Simulation summary

Calculations on the (110) facet of Sc2RuCo (space group Fm-3m, no. 225) (11.0 Å thin film) with HSE12s (remark: doubtful: it includes the strain energy of another functional's geometry) yield a surface energy of 2.19 J/m2.
Calculations on the neutral titanium vacancy (site 1 of 2) in Ti3MnPt12 (space group P4/mmm, no. 123) (32 atoms per supercell) with DFT (PBEsol) yield an average outward breathing displacement of the defect's nearest neighbours of -0.013 angstrom and a largest displacement of a host atom of 0.161 angstrom.